Computed values

rev-vdW-DF2 gives RuH(PF3)2 adsorbed on Al-terminated RuAl(100) a Ru-H bond length within the adsorbate of 1.75 Å.